r2SCAN+U+rVV10 predicts that Na6TiI8 [R-3m] has a local magnetic moment on Ti of 1.74 μ_B. r2SCAN+rVV10 predicts that Cs2IrCl6 [No. 225] has a local magnetic moment on Ir of 0.56 μ_B and a local magnetic moment on Cl of 0.04 μ_B.